Simulation summary

compound & system & functional & remark & result \\
\hline
free-standing HfO$_2$ slab (parent phase: polar orthorhombic Pca21, orientation: (100), cation layers: 6) & c-axis polarization, substitution of 2 F for one O on both sides of the slab (1 per side, cell area 25 Å²) & r2SCAN+rVV10 & not checked against measurements; the k-mesh can miss a band edge & ionisation energy (mean of both faces) 8.27 eV; electron affinity (mean of both faces) 3.28 eV; theoretical band gap (counting any surface states) 5.0 eV \\
antipolar Pbca ZrO$_2$ (010) slab in vacuum (6 cation layers) & Miller indices referred to a 10.1 × 5.3 × 5.1 Å cell, clean surface & one-shot HSE06 on r2SCAN+rVV10 orbitals and geometries & not checked against measurements; the k-mesh can miss a band edge & ionisation energy (mean of both faces) 8.92 eV; electron affinity (mean of both faces) 4.07 eV; theoretical band gap (counting any surface states) 4.8 eV \\
a free-standing (001) film of 6 cation layers cut from polar orthorhombic (Pca21) Hf0.5Zr0.5O2 & polar axis c, Hf and Zr in alternate planes, with 1 × (NH2⁻ added on the positive face and H⁺ added on the negative face) per 26 Å² cell & HSE06 on r2SCAN+rVV10 geometries & not checked against measurements; sensitive to the arrangement of H; the k-mesh can miss a band edge & ionisation energy (polarization's positive face) 5.88 eV; ionisation energy (polarization's negative face) 7.09 eV; electron affinity (polarization's positive face) 1.18 eV; electron affinity (polarization's negative face) 2.39 eV; theoretical band gap (counting any surface states) 4.7 eV \\